First-principles data

Formula  Space group  Functional  Enthalpy of formation [eV per atom]
TiGeTe4  Cmc21  r²SCAN+D3(BJ)  -0.43